Simulation summary

| crystal | symmetry | system | functional | remark | result |
|---|---|---|---|---|---|
| cubic diamond (carbon) | - | substitutional I impurity (I_C) | r²SCAN | this charge state isn't settled | nearest-neighbor I-C distance (charge state +3) 1.88 Å; displacement of I from the lattice site in charge state +3 0.01 Å; nearest-neighbor I-C distance (charge state +2) 1.90 Å; displacement of I from the lattice site in charge state +2 0.16 Å; nearest-neighbor I-C distance (charge state +1) 1.91 Å; displacement of I from the lattice site in charge state +1 0.28 Å |
| a bilayer of MoSSe (S-Mo-Se from the bottom) on MoSSe (Se-Mo-S from the bottom) in AbA BcB stacking | - | at -4% biaxial strain, sites lettered from the bottom, anions in capitals | HSE06 on r2SCAN+rVV10 geometries | not checked against measurements | Ev(Γ) vs. top-surface vacuum level -5.403 eV; wavefunction weight on layer 1 from the bottom at the valence band edge Ev 48 %; wavefunction weight on layer 2 from the bottom at the valence band edge Ev 52 %; conduction-band minimum (CBM) located 0.53 of the way from Γ to K, measured from the upper-surface vacuum level -3.595 eV; CBM weight on layer 1 from the bottom 58 %; CBM weight on layer 2 from the bottom 42 % |
| transformation of H2O plus Al(OH)2(NH2)(H2O) into NH3 plus Al(OH)3(H2O) under aqueous conditions | - | 1 M in pure H2O, no dissociation, no explicit solvent waters | LC-ωPBE-D3(BJ)/SMD//B3LYP-D4 | checked against only a few measurements | Gibbs free energy of reaction at 25 °C 30.5 kJ mol⁻¹ |
| rock-salt magnesium monoxide | - | Cu interstitial (Cu_i), defect charge +2, spin moment 1 μB, 1×10²⁰ defects per cm³, phonon-electron scattering not included | PBEsol (partly with r2SCAN force constants) + T-matrix and Boltzmann transport | the same calculation in r2SCAN missed its lab check on dopants that give free carriers; the defect's scattering is probably a little low; leaves out scattering by the defect's spin or reorientation; may not be converged in the phonon mesh; rough, as an atom is too loosely held to be harmonic; sensitive to a small gap between the defect's levels | phonon thermal conductivity at 300 K including only the defect's force-constant perturbation and not its mass 30.5 W/(m·K) |
| adsorbate-free rutile-type TiO2(110) | - | ordered monolayer of the phosphonic acid C18H39O3P (R-PO(OH)2 → RPO3H* + H*, R = octadecyl, H* on a surface anion), areal density 2.61 nm⁻², 1-molecule supercell | r2SCAN+rVV10 on rev-vdW-DF2 geometries | this kind of calculation missed its lab check; sensitive to the slab's thickness; such changes were mostly too negative | Φ_coated − Φ_uncoated (step in E_vac at zero band bending) -1.19 eV |
| bixbyite diindium trioxide | - | Co-for-In substitution (Co_In), In site with S6 point symmetry, q = +1, N_unpaired = 1, no scattering by free carriers, 1×10²⁰ defects per cm³ | r2SCAN + T-matrix and Boltzmann transport | this method missed its lab check on dopants that give free carriers; the defect's scattering is probably a little low; leaves out scattering by the defect's spin or reorientation; the change in the bonds probably reaches beyond the atoms calculated | ⟨τph-def⁻¹⟩ at 0.5 THz 0.012 ns⁻¹; ⟨τph-def⁻¹⟩ at 1 THz 0.18 ns⁻¹; ⟨τph-def⁻¹⟩ at 1.5 THz 0.89 ns⁻¹; ⟨τph-def⁻¹⟩ at 2 THz 3.0 ns⁻¹; ⟨τph-def⁻¹⟩ at 3 THz 28 ns⁻¹; ⟨τph-def⁻¹⟩ at 4 THz 50 ns⁻¹ |
| the reaction CHC(O)CC(O)O* + O* → CC(O)CC(O)O* + OH* on Ir(100) | - | - | rev-vdW-DF2 | not checked against measurements | ΔE of reaction with adsorbates at infinite separation 0.22 eV |
| anatase TiO2 (I41/amd) with F on 3.12% of the O sites (1.8×10²¹ cm⁻³) | - | periodic array of neutral dopants, at the undoped r2SCAN lattice, no spin-orbit coupling | HSE06 on r2SCAN geometries | not checked against measurements | EF − E_CBM 0.531 eV |
| adsorbate-free Ni(100) | - | etch step CCl4(g) → CCl (on 4 Ni) + 3 Cl (each on 4 Ni) (CCl4 breaking its C-Cl bond), 0.96 nm² supercell | rev-vdW-DF2//r2SCAN+rVV10 | not checked against measurements | reaction energy from the separated reactants to the product -7.63 eV |
| monoclinic hafnium(IV) oxide | #14 | N–vacancy defect pair (N_O–V_O), 3-fold Hf-coordinated O site (mean distance 2.08 Å) and 3-fold Hf-coordinated O site (mean distance 2.08 Å), total magnetic moment 0 μB for q = +3 and 1 μB for q = +2, metastable configuration for q = +3 | HISS | a lower electronic state was found; one charge is never the lowest (negative U); the carrier changes its orbital on the way; one vibration describes it poorly; the host also self-traps holes; such barriers missed their lab check, and real ones can be far lower | classical hole capture barrier at charge +2 from the configuration coordinate diagram 0.23 eV; non-radiative hole-capture barrier by Marcus theory, starting from charge state +2 0.17 eV |
| P-for-Ti substitutional defect at the coincidence heterointerface between C54 TiSi2(001) and two stacked graphene sheets | - | solute coverage 1 atom/0.59 nm², coincidence of 1:4 surface cells, twist angle 0.1°, in-plane strain in graphene of -2.8% and -3.4%, axes ordered a < b < c | rev-vdW-DF2 | not checked against measurements; an idealized interface, with no sites tried inside the graphene; the solute relaxes over 1 Å off that site | segregation energy at the most stable site, relative to a substitutional site in bulk TiSi2 (negative = favorable segregation) -2.92 eV |
| interstitial Al at the Σ5 (310)[001] symmetric tilt grain boundary in rock-salt TiN | - | 0.57 nm² per solute atom | PBEsol | not checked against measurements | change in ideal work of separation per segregant atom, Rice-Wang thermodynamic model, segregant at its most favourable site on either fracture surface (negative if embrittling) -1.75 eV |
| monoclinic indium gallium zinc oxide (InGaZnO4) | #10 | Mg–vacancy defect pair (Mg_Zn–V_Zn), ordered cation arrangement, net magnetization 1 μB (q = -1), 0 μB (q = -2) | DD-r2SCAN | one charge is never the lowest (negative U); such values missed their lab check | spectral width of the emission at T = 0 K (e⁻ capture, initial q = -1) 0.50 eV |
| the reaction Mo((CH3)3CN)2(N(CH3)2)2* → Mo((CH3)3CN)(N(CH3)2)2* + (CH3)3CN* on Mo(321) precovered with 5.4 CO per nm² | - | 1.67 nm² cell | optB88-vdW//rev-vdW-DF2 | the same calculation in rev-vdW-DF2 missed its lab check on clean surfaces' barriers; the barrier may be far too high, as the path may not begin at the reactant's lowest pose; the layer rearranges into a higher form than its reference, and a lower one may exist; the clean surface's value is doubtful | difference in gas-referenced transition-state energy between the covered and clean surfaces (covered − clean) 1.55 eV |
| gas-phase dissociation Zr(NHtBu)(OMe)3 → Zr(OMe)3 + NHtBu | - | - | B2GP-PLYP-D3(BJ)//ωB97X-D3(BJ) | not checked against measurements | 0 K bond dissociation energy 4.08 eV |
| m-phase ZrO2 (P21/c) containing scandium at 12.5% and molybdenum at 6.25% of all cations | - | no applied stress, one SQS realization with cell contents Zr26Sc4Mo2O64 | LDA | not checked against measurements | smallest pseudocubic lattice constant 5.058 Å; bpc (apc ≤ bpc ≤ cpc) 5.160 Å; longest pseudocubic lattice constant 5.207 Å |
| A-lanthanum sesquioxide | - | O–O defect pair (O_i–O_i), charge -1, spin 1/2, about C1 symmetry, nucleus: La with 8 O at 2.34 to 2.87 Å, 2.71 Å from the atom with the most spin | HSE06 | this charge is never the stable one | Voronoi atomic spin population ρ -0.005 electrons; d-projected spin magnetization within the atom's PAW sphere -0.004 electrons |
| beta-trisilicon tetranitride | #176 | Hg-for-Si substitution (Hg_Si), charge -3, spin 1/2, about Cs symmetry, nucleus: Si with 4 N at 1.65 to 1.77 Å, 2.9 Å from the atom with the most spin, mean of 2 alike | r2SCAN on HSE06 geometries | this charge is never the stable one; the isotropic part lacks core polarization | A_iso(²⁹Si) 5.54 MHz; ²⁹Si anisotropic HFCC A_aniso (A∥ = A_iso + 2A_aniso) -0.55 MHz |
| alpha-quartz silicon(IV) oxide | #154 | Sn–H defect pair (Sn_Si–H_i), total magnetic moment 1 μB for q = 0 and 0 μB for q = -1 | HISS | it has rearranged away from the named sites; such values missed their lab check | Eem^vert (e⁻ capture, initial q = 0) 1.87 eV; vertical defect-to-conduction-band transition energy, initial charge -1 5.36 eV; vertical luminescence energy for valence-band hole capture, initial defect charge -1 3.61 eV; vertical excitation energy from the VBM to the defect level, initial charge state 0 7.11 eV |
| cubic zirconium(III) nitride (ZrN) | #225 | helium trapped by the zirconium vacancy, He coordinated by 6 N, vacancy formation energy included, He referenced to He gas and removed Zr to elemental Zr | RPBE on rescaled r2SCAN geometries | not checked against measurements | E_sol (no ZPE) 3.16 eV; solution energy including r2SCAN zero-point energy 3.24 eV |
| wurtzite GaN | P63mc | Cd on Ga's site next to interstitial Ga, charge +2 | r²SCAN | such values missed their lab check, which had only other elements | initial-state chemical shift of the gallium 2p binding energy for one atom 1.1 Å from the centre of the defect, referenced to the perfect lattice 1.94 eV; average change in gallium 2p binding energy from its perfect-crystal value for 2 atoms 3.0 Å from the defect center (initial-state approximation) 1.33 eV; average change in gallium 2p binding energy from its perfect-crystal value for 2 atoms 3.2 Å from the defect center (initial-state approximation) 1.10 eV; average change in gallium 2p binding energy from its perfect-crystal value for 2 atoms 3.4 Å from the defect center (initial-state approximation) 0.84 eV; initial-state chemical shift of the gallium 2p binding energy for one atom 3.6 Å from the centre of the defect, referenced to the perfect lattice 1.10 eV |
| free-standing ZrO2 slab (parent phase: monoclinic P21/c, orientation: (-111), cation layers: 6) | - | with 2 H2O taken up on each face, doped with 1 La for Zr and 1 interstitial H per 44 Å² cell, dopants in the outermost cation layer | r2SCAN+rVV10 | not checked against measurements | mean change on doping in the bond vectors of cation layer 1, counted from the face near the dopants 0.32 Å; mean change on doping in the bond vectors of cation layer 2, counted from the face near the dopants 0.08 Å; mean change on doping in the bond vectors of cation layer 3, counted from the face near the dopants 0.04 Å; mean change on doping in the bond vectors of cation layer 4, counted from the face near the dopants 0.02 Å; mean change on doping in the bond vectors of cation layer 5, counted from the face near the dopants 0.01 Å; mean change on doping in the bond vectors of cation layer 6, counted from the face near the dopants 0.01 Å |
| aqueous cleavage of the Ge-Si bond of Ge(OH)2-Si on an edge of a ten-atom cage cut from silicon and capped with H, as on a (100) face, with Si elsewhere (a cluster model of SiGe) by HF | - | 3 added explicit waters, c(etchant) = 1 mol/L, along the associative path | r2SCAN-D4/SMD//B3LYP-D4 | this method missed its lab check; ωB97M-V's barriers for Ge and SiGe are far above those from measured etch rates | maximum Gibbs energy rise from the reactants or any minimum to a later transition state at 25 °C 120.8 kJ mol⁻¹; lg(k/s⁻¹) per bond from Eyring theory at 25 °C and c(etchant) = 1 mol/L -8.4 |
| cubic ordered Ga0.25Al0.75P | #215 | C interstitial (C_i), chemically ordered alloy | r²SCAN | the spin is unsure; a lower state may be missing | number of unpaired spins in charge state +2 0.0; number of unpaired spins in charge state +1 1; number of unpaired spins in charge state 0 2; number of unpaired spins in charge state -1 1; number of unpaired spins in charge state -2 0.0; local magnetic moment on the C atom in charge state +1, within its PAW sphere 0.29 μB |
| CsCl-type NiAl Σ3 (111)[1-10] symmetric tilt boundary with interstitial F | - | with 1.76 solute atoms per square nanometre | RPBE | not checked against measurements | segregation energy at the most favourable site relative to the corresponding bulk NiAl site, negative if bound -1.50 eV |
| reaction Rh(cod)(Cp)* → Rh(cyclo[CCH2CH2CHCHCH2CH2CH])(Cp)* + H* on Rh(211) precovered with 7.9 NH per nm² | - | 1.78 nm² cell, cod: 1,5-cyclooctadiene | harmonic transition-state theory on optB88-vdW//rev-vdW-DF2 | the same calculation in rev-vdW-DF2 missed its lab check on clean surfaces' barriers; may be too fast, as any rise to the separated fragments isn't counted | lg(k_fwd/s⁻¹) at 200 °C -1.8; lg(k_fwd/s⁻¹) at 300 °C 0.7; lg(k_fwd/s⁻¹) at 400 °C 2.5; decadic logarithm of the reactive sticking coefficient at 300 °C in the absence of blocking by the layer -6.8 |
| rutile GeO2 | P42/mnm | Ni on Ge's site, charge -2, spin 1, about D2h symmetry, nucleus: O with 2 Ge at 1.81 Å and 1 Ni at 1.99 Å, 1.99 Å from the atom with the most spin, mean of 4 alike | HSE06 | - | isotropic hyperfine parameter a for ¹⁷O -27.1 MHz; ¹⁷O anisotropic hfi parameter (A∥ − a)/2 -4.47 MHz; Voronoi atomic spin population ρ 0.040 electrons; s-projected spin magnetization within the atom's PAW sphere 0.006 electrons; l = 1 component of the spin population in the atom's PAW sphere 0.032 electrons |
| Ga–O bond cleavage by F⁻ in the gallium silicate cluster model Ga(OH)2(H2O)-OSi(OH)3 in aqueous solution | - | 3 additional explicit waters, etchant concentration 1 mol L⁻¹, via initial coordination of the entering ligand to the metal, not the lowest route located | r2SCAN-D4/SMD//B3LYP-D4 | this method missed its lab check; the metal has fewer neighbors than in many solids, so may react far more easily than its film; the metal may hold too few waters; ωB97M-V's barriers on metals are below measured ones; forms with a further bridge, which can be much lower, were left out | maximum Gibbs energy rise from the reactants or any minimum to a later transition state at 25 °C 41.2 kJ mol⁻¹ |
| gaseous InF2Cl | - | name: chlorodifluoroindium | binary-encounter-Bethe (BEB) theory on G0W0 levels//ωB97X-D3(BJ) | not checked against measurements | E(σ_max) for electron-impact ionization 98 eV |
| TaBr4 + Cl⁺ + 2e⁻ channel in the electron ionization of gas-phase TaClBr4 | - | - | CCSD(T)//ωB97X-D3(BJ) | not checked against measurements | thermodynamic energy threshold E_thr at 0 K 16.38 eV |
| surface-bound O atom on a slab of Ti5Si3(0001) with Si and Ti in the top layer | - | O coverage 4.2 atoms/nm² (2 per cell), most weakly bound adatom at its most stable site, the rest staying adsorbed | rev-vdW-DF2 | - | height of the oxygen atom over the uppermost atoms of the pristine surface 0.65 Å; distance from the oxygen atom to its nearest silicon neighbor 1.72 Å; distance from the oxygen atom to its nearest titanium neighbor 1.92 Å; nearest-neighbor O–O distance between this atom and the rest of the layer 3.36 Å; q_Bader(O) -1.39 e |
| transition state of oxygen in-diffusion at the (0001) surface of ruthenium | - | 15.7 O/nm² (9/cell), weakest-bound adatom, surface ↔ subsurface (≤ 2.15 Å deep), most stable site of each, rest on the surface | rev-vdW-DF2 | - | height of the oxygen atom over the uppermost atoms of the pristine surface -0.74 Å; distance from the oxygen atom to its nearest ruthenium neighbor 1.86 Å; nearest-neighbor O–O distance between this atom and the rest of the layer 3.19 Å; q_Bader(O) -0.95 e |